Computed values

compound; space group; system; method; remark; result
Ga2AlBN4; P-42m, tetragonal; -; PET-OMat-S (machine-learned potential); -; lowest optical phonon at the zone centre (negative if imaginary) 191.8 cm⁻¹
CsBiN; C2/m; +2% biaxial strain in the (010) plane, other dimensions held; AM05; -; density of states within about 0.2 eV of the Fermi level 0.634 states/eV per atom
lithium yttrium lutetium fluoride LiYLuF7; Amm2, orthorhombic; -; r2SCAN meta-GGA; doubtful; hole mass (harmonic mean over directions) 3.758 m_e
ZrNiGe half-Heusler; -; -; DFT (PBEsol); -; calculated smallest direct gap 0.977 eV